r2SCAN gives monoclinic zirconium titanium oxide ZrTi₂O (space group #9) a mass density of 5.59 g/cm3, a decomposition energy ΔE_d (compound minus competing phases) of 85 meV atom⁻¹, a cohesive energy (E_coh) of 5.95 eV per atom and a total DOS at the Fermi energy of 0.39 per eV per atom. r2SCAN gives hexagonal lithium titanium oxide Li₈TiO₆ (space group #185) a mass density of 2.34 g/cm3, a decomposition energy ΔE_d (compound minus competing phases) of 9 meV atom⁻¹ and a cohesive energy (E_coh) of 4.63 eV per atom. r2SCAN gives trigonal Sc₂O₂S (space group #164) a mass density of 3.79 g/cm3, a decomposition energy ΔE_d (compound minus competing phases) of 7 meV atom⁻¹ and a cohesive energy (E_coh) of 6.66 eV per atom. r2SCAN gives Cu2SiS3 (space group Cmc21) a mass density of 3.99 g/cm3, a decomposition energy ΔE_d (compound minus competing phases) of 8 meV atom⁻¹ and a cohesive energy (E_coh) of 4.10 eV per atom. Experimentally, Cu2SiS3 (Cmc21) has a density of 3.81 g/cm³ (high-temperature form).